DFT results

Ag7CuAu in Cm, No. 8; MS0; DOS within ~0.4 eV of EF: 0.261 states/eV per atom
OsAl2 in I4/mmm, (110) surface, 8.9 Å film; DFT-LDA; workfunction: 4.6 eV
AgAuCuSn in P3m1, No. 156, (11-20) face, 8.4 Å thick; rev-vdW-DF2; workfunction: 4.7 eV
Cs4O5At in I4, No. 79, neutral O vacancy defect (Vac_O) (site 2 of 2), 30-atom host supercell; r2SCAN meta-GGA (remark: doubtful: the average over energy may be far from the value at the Fermi level itself, and can even change the other way); DOS within ~0.4 eV of EF: 0.194 states/eV per atom
Ba8AuIn2 in C2/m; vdW-DF2; DOS within ~0.4 eV of EF: 0.979 states/eV per atom
ScPtGa in Pnma, No. 62, (010) face, 6.5 Å thick; r2SCAN meta-GGA; surface energy σ: 1.7 J/m2
V2NiRh in Cmcm, No. 63; r2SCAN meta-GGA; DOS within ~0.4 eV of EF: 1.013 states/eV per atom; enthalpy of mixing ΔH_mix from the Cmmm end members VRh and VNi: 12.30 meV/atom
TaIr3Al2 in P4/mmm; r2SCAN meta-GGA; DOS within ~0.4 eV of EF: 0.287 states/eV per atom
LuAgTe2 in P-42_1m, No. 113, (100) face, 10.3 Å thick; WC; valence band maximum below the vacuum level: 5.2 eV
Mg3ZnSn2O8 in Imm2, neutral Zn-on-Mg antisite (4-fold site), 28-atom cell; GGA-PBEsol; calculated largest spacing between adjacent energy levels near the Fermi level: 2.216 eV; calculated HOMO-LUMO gap: 2.216 eV
Ti4AuC2Sb in P-6m2, No. 187, (11-20) face, 7.8 Å thick; HSE06 hybrid DFT; workfunction: 3.9 eV
Ba2Sn3O8 in C2/m; HSE06 hybrid DFT; shortest interatomic distance: 2.046 Å
MnFeSi in P3m1, No. 156, neutral Fe vacancy defect (Vac_Fe) (next to 2 Mn and 6 Si), 36-atom host supercell; PBEsol+DMFT (remark: not the ground state); largest persistent d-electron local moment in the paramagnet: 2.510 μB; largest unscreened (instantaneous) d-shell local moment: 2.919 μB
Ca2CdAsSb in Cmc2_1, No. 36, Al dopant on a Cd site (Al_Cd), 1 out of 6; GGA-PBEsol (remark: doubtful); substitution energy: 0.4 eV
Hf2Cr3Mn in R-3m, No. 166, Ta dopant on a Hf site (Ta_Hf), 1 out of 8; WC; DOS within ~0.4 eV of EF: 0.891 states/eV per atom
wurtzite zinc telluride, Fe dopant on a Zn site (Fe_Zn), 1 out of 18; SOGGA11 (remark: doubtful: it includes the strain energy of another functional's geometry); substitution energy: 1.3 eV
Cu3SbTe4 in Pmn2_1, No. 31; GGA-PBEsol; θD from elastic constants: 188.7 K
Ti4Au4AlTl3 in P-43m, No. 215; PET-OMat-S+D3(BJ) (machine-learned potential); B0: 110 GPa
V3W3Mo in P-1, No. 2; r2SCAN meta-GGA; length of lattice vector a: 5.140 Å; b-axis length: 6.706 Å; c lattice constant: 6.707 Å; density: 12.90 g/cm3; ⟨dNN⟩: 2.641 Å; shortest interatomic distance: 2.627 Å
MgPb4Se5 in C2/m, (100) surface, 12.2 Å film; HISS+SOC; valence band maximum below the vacuum level: 4.9 eV
ScZr2Zn6 in P6/mmm, No. 191; PET-MAD-S 1.6 (machine-learned potential); second-order elastic constant C44: 51.09 GPa; Poisson's ratio from the Hill-averaged bulk and shear moduli: 0.273; polycrystalline longitudinal sound velocity: 4.736 km/s; transverse wave speed cT in a polycrystalline solid: 2.644 km/s; θD from elastic constants: 340.6 K
La2RhCo3As4 in C222, No. 21, Ga dopant on an As site (Ga_As) (site 1 of 3), 1 out of 12; r2SCAN meta-GGA; substitution energy: 0.9 eV
CsBr3 in Pnma, Te substituting for Br (4-fold site), 1 in 24; GGA-PBEsol; M_tot per cell: 1 μB; largest local spin magnetic moment μ_spin: 0.332 μB
Cs2IrPdO6 in P-3m1, No. 164; r2SCAN meta-GGA (remark: not the ground state); calculated largest spacing between adjacent energy levels near the Fermi level: 0.700 eV; calculated HOMO-LUMO gap: 0.700 eV